First-principles data

1. In3NP2 [Cmc21], (110) surface, 11.5 Å film: GGA-PBEsol CBM depth below vacuum 4.48 eV
2. SrPdF6 [R-3m, rhombohedral]: r²SCAN+rVV10 cell volume per atom 12.8 Å3/atom
3. Ag4Al7 [C2/m, monoclinic]: r²SCAN cell volume per atom 16.3 Å3/atom
4. V4Mn3Mo [Im-3m]: r²SCAN (remark: doubtful) E_form -0.18 eV atom⁻¹
5. Pt3Cu4(001) surface [C2/m, monoclinic], 12.2-Å-thick slab: HSE06 calculated energy gap 0.00 eV
6. Hf2ZnSi [P21/m], (010) surface, 9.2 Å film: HSE06 calculated energy gap 0.00 eV
7. Ag8Cu [P-3m1, trigonal], point defect V_Cu^{0}, 36-atom simulation cell: GGA-PBEsol DOS near E_F (about ±0.4 eV) 0.274 states/eV per atom
8. TiWMoAl [F-43m, cubic], point defect V_W^{0}, 32-atom supercell, elemental reference states: SCAN (remark: doubtful: it includes the strain energy of another functional's geometry) formation enthalpy 1.80 eV